Calculated properties

- YCu (space group Pm-3m, #221): SevenNet-0 (machine-learned potential) (remark: without LO-TO splitting) highest zone-center phonon frequency 100 cm-1